{"formula": "NaCl-type NpAs", "xc": "r2SCAN+rVV10", "maximum magnetic moment on an individual atom [μ_B]": 3.62, "net magnetization [T]": 0.88, "absolute DOS spin polarization at EF [%]": 44, "magnetic energy difference ΔE = E_other − EFM (lowest-energy other order) [meV per magnetic atom]": 40, "lab value": "ordered moment = 2.5 μB (NaCl type, for Np)"}